Calculated properties

Si(100)-(2×1):H with one H on each dimer atom, etch step H2O2(g) → H2O (near the surface, with no covalent bond to it) + O (on the site's own Si and its neighbour Si), with the surface's Si-Si parted (the first reaction of H2O2 near the Si-H end group's bond of (*Si)2(*SiH)SiH), in-plane supercell area: 1.18 nm2 by transition-state theory on RPBE//r2SCAN+rVV10 (remark: r2SCAN+rVV10 missed its lab check on barriers; another bond may react more easily) → log10 r (r in s⁻¹ per free site) from the gas phase at 1 Torr, 25 °C -12.0, log10 r (r in s⁻¹ per free site) from the gas phase at 1 Torr, 250 °C -5.8, log10 r (r in s⁻¹ per free site) from the gas phase at 1 Torr, 600 °C -2.2